Computed values

vacant Al site on the (100) surface of cubic L12 Al$_3$Zr with mixed Al/Zr termination, most stable termination, unreconstructed / DFT (PBEsol) (remark: the same calculation in r2SCAN missed its lab check on pure metals' adatoms) / migration barrier 2.61 eV / effective diffusion barrier, formation energy plus migration barrier, stoichiometric crystal at 300 °C 4.29 eV
beta-N$_4$Si$_3$, complex formed by magnesium substituting for silicon and carbon substituting for silicon (MgSi–CSi), charge 0, C1 symmetry, local vibrational mode: the highest of 4 found about its light atoms, mainly a stretch of N-C / r2SCAN meta-GGA (remark: further local modes may be missing) / harmonic frequency 1452 cm^-1 / ω$_{harm}$ (¹²C → ¹³C at the defect's C) 1419 cm^-1 / mode wavenumber in the harmonic approximation (one N 1.32 Å from the defect's C labelled as ¹⁵N rather than ¹⁴N) 1435 cm^-1
V3PN (Cmcm), averaged over orientations, single crystal with fully diffuse surfaces / RPBE + a Boltzmann size-effect model (remark: not checked against measurements; its bulk resistivity comes from a calculation that missed its lab check; the phonons aren't converged; the mean free path is too short for Boltzmann transport to be reliable) / resistivity at 295 K for a film thickness of 5 nm 111 μΩ·cm / resistivity at 295 K for a film thickness of 10 nm 105 μΩ·cm / resistivity at 295 K for a film thickness of 20 nm 102 μΩ·cm / resistivity at 295 K for a film thickness of 50 nm 100 μΩ·cm
amorphous In-Ga-Zn oxide (In:Ga:Zn = 1:3:6), O atom (bonded to 2 Ga and 1 Zn; to 3 Ga and 1 Zn without the defect; 2.23 Å from the defect) at an O vacancy holding one H (charge +1; as H on metal; the missing O was bonded to 2 Ga and 1 Zn; nearest metals Ga at 1.8 Å, Zn at 2.3 Å, Ga at 2.3 Å, Zn at 3.1 Å and Ga at 3.1 Å) / r2SCAN meta-GGA (remark: such values missed their lab check; a learned potential made the glass) / C_Q (e²qQ/h) of ¹⁷O 4.33 MHz / quadrupolar asymmetry 0.37
bare Co(0001) slab, surface Co atom (bonded to H and 9 Co, and to Si of the adsorbate; 0.1 Å above the adsorbate-free surface's top heavy atom; one of 6 alike) beside reacted trisilylamine (split into H8NSi3 (on Co) and H (on Co)), adsorbate coverage of 1.19 per nm² / r2SCAN ΔSCF on r2SCAN+rVV10 geometries (remark: its lab check passed, but had no case like this; its calibration, in a metal, may not carry over; other products may be lower; about the mean of a spin-split line) / Co 2p3/2 core-level binding energy (CLBE, Fermi-level reference, aligned to one measured peak) 778.49 eV
W(110) (clean surface), HfCl4 adsorbed on a full inhibitor layer of butylphosphonic acid (bound by BuPO3H2 → PC4H10O3* + ½ H2; 5.4 per nm²), less one molecule per cell,, cell footprint 1.48 nm² / r2SCAN+rVV10 (remark: not checked against measurements; the adsorbed precursor has a lower state, perhaps behind a barrier; the reference layer relaxed to a lower form) / adsorption energy for molecular (undissociated) adsorption, negative if favourable -0.53 eV
second intermediate in the aqueous cleavage of the Si-O bond of SiF-O at a corner of the cage Si4O6, whose other corners bear H (a cluster model of SiO2) by H3PO4, 3 further explicit waters, etchant at 1 mol/L, associative path; at this point: adduct / ωB97M-V/SMD//B3LYP-D4 / Wiberg bond index of the Si–O bond to the leaving group 0.55 / net atomic charge of the silicon centre from intrinsic atomic orbitals 1.85 e / net atomic charge of the leaving O from IAO population analysis -1.00 e
adsorbed BH$_2$N(C(CH$_3$)(NCH$_3$))(CH$_3$) on the (111) surface of iridium / optB88-vdW//rev-vdW-DF2 (remark: the same calculation in rev-vdW-DF2 missed its lab check; a bond is so stretched that an adsorbate may be little more than its pieces; some starts fell apart, so it may be short-lived) / adsorption energy E$_{ads}$ (negative = bound) -2.72 eV / formation energy w.r.t. BH$_3$(g) + NH$_3$(g) + CH$_4$(g) + H$_2$(g) 0.36 eV